formula & system & functional & remark & result \\
\hline
bare amorphous Al2O3 & N atom (bonded to 2 H and C, and to Al of the surface) of intact adsorbed aniline, coverage 0.90 per nm² & r²SCAN+rVV10 & one small patch, and a learned potential made the glass & N–H bond length 1.02 Å; N–C bond length 1.45 Å; N–Al bond length to the surface 2.03 Å; Δz above the uppermost heavy atom of the adsorbate-free surface 1.6 Å \\
β-Si3N4(0001) with 6.0 NH2 and 6.0 NH per nm² & surface N atom (bonded to H and Si, and to B of the adsorbate; donating an H bond to N; level with the adsorbate-free surface's top heavy atom) beside the adsorbed product of the step N-BCl2* + N2H4 → N-BCl(NHNH2)* + HCl (earlier: BCl3 binds at N-H and loses Cl as HCl), coverage 0.67 per nm² & r²SCAN+rVV10 & the product may have lower forms & N–H bond length 1.02 Å; N–Si bond length 1.73 Å; d(N–B_ads) 1.41 Å; H···N distance of the donated hydrogen bond 1.92 Å \\
uncovered (111) face of platinum & N atom (bonded to 3 H, and to Pt of the surface) of intact adsorbed NH3, adsorbed at a surface density of 0.94 × 10¹⁴ per cm² & r²SCAN+rVV10 & - & N–H bond length 1.02 Å; N–Pt bond length to the surface 2.10 Å; Δz above the uppermost heavy atom of the adsorbate-free surface 2.2 Å \\
bare monoclinic HfO2(001) & N atom (bonded to H and 2 C, and to Hf of the surface) of intact adsorbed HNMe2, coverage 0.95 per nm² & r²SCAN+rVV10 & the surface is metastable, as it has a lower form & N–H bond length 1.02 Å; smallest bonded N–C distance 1.47 Å; largest bond length d(N–C) 1.48 Å; N–Hf bond length to the surface 2.33 Å; Δz above the uppermost heavy atom of the adsorbate-free surface 1.5 Å \\
bare Ru(0001) & N atom (bonded to H and 2 C, and to Ru of the surface) of intact adsorbed HNEt2, coverage 0.99 per nm² & r²SCAN+rVV10 & - & N–H bond length 1.02 Å; smallest bonded N–C distance 1.48 Å; largest bond length d(N–C) 1.49 Å; N–Ru bond length to the surface 2.24 Å; Δz above the uppermost heavy atom of the adsorbate-free surface 2.3 Å \\
uncovered (110) face of tungsten & N atom (in H3N2; bonded to 2 H and N, and to W of the surface) of the adsorbed product of the step N2H4 → NHNH2* + H* (N2H4 dissociates at a bond to H), adsorbed at a surface density of 0.88 × 10¹⁴ per cm² & r²SCAN+rVV10 & the product may have lower forms & N–H bond length 1.02 Å; length of the N–N bond 1.46 Å; N–W bond length to the surface 2.26 Å; Δz above the uppermost heavy atom of the adsorbate-free surface 2.1 Å \\